{"compound": "Bi2O2(SO4)", "space_group": "C2/c", "method": "r²SCAN+rVV10", "magnetic moment [Bohr magnetons per atom]": 0.00}
{"compound": "La2MgSnO6", "space_group": "R-3, No. 148", "method": "HSE06 hybrid DFT", "magnetic moment [Bohr magnetons per atom]": 0.00}
{"compound": "Li2C2O4", "space_group": "P21/c", "method": "r2SCAN meta-GGA", "magnetic moment [Bohr magnetons per atom]": 0.00}
{"compound": "CaB6", "space_group": "Pm-3m", "method": "r2SCAN meta-GGA", "magnetic moment [Bohr magnetons per atom]": 0.00}
{"compound": "Hg3SeS2", "space_group": "Cc, No. 9", "method": "r²SCAN+rVV10", "magnetic moment [Bohr magnetons per atom]": 0.00}
{"compound": "BaPb2O2Te", "space_group": "P2_1/m, No. 11", "method": "r²SCAN+rVV10", "magnetic moment [Bohr magnetons per atom]": 0.00}
{"compound": "Ca7Mg4NiO12", "space_group": "P3m1", "method": "PBE0", "remark": "the magnetic order is undecided", "magnetic moment [Bohr magnetons per atom]": 0.08}
{"compound": "inverse trirutile Mn2TeO6", "space_group": "P4_2/mnm, No. 136", "method": "r²SCAN+rVV10", "magnetic moment [Bohr magnetons per atom]": 0.00}
{"compound": "Y4Fe3Al16", "space_group": "Pm", "method": "r2SCAN meta-GGA", "magnetic moment [Bohr magnetons per atom]": 0.00}
{"compound": "Mg3Ta4O12F2", "space_group": "R-3m", "method": "r2SCAN meta-GGA", "magnetic moment [Bohr magnetons per atom]": 0.00}
{"compound": "Tl2AsF5", "space_group": "Cm, No. 8", "method": "r²SCAN+rVV10", "magnetic moment [Bohr magnetons per atom]": 0.00}
{"compound": "RbHf2Se6", "space_group": "Immm, No. 71", "method": "r2SCAN meta-GGA", "magnetic moment [Bohr magnetons per atom]": 0.00}
{"compound": "Mg2Pt3Si", "space_group": "R-3m, No. 166", "method": "r2SCAN meta-GGA", "magnetic moment [Bohr magnetons per atom]": 0.00}
{"compound": "MoPt2", "space_group": "Immm, No. 71", "method": "r2SCAN meta-GGA", "magnetic moment [Bohr magnetons per atom]": 0.00}
{"compound": "Th2Pd", "space_group": "I4/mcm", "method": "r2SCAN meta-GGA", "magnetic moment [Bohr magnetons per atom]": 0.00}
{"compound": "Ba3Ce2O7", "space_group": "I4/mmm", "method": "r2SCAN meta-GGA", "magnetic moment [Bohr magnetons per atom]": 0.00}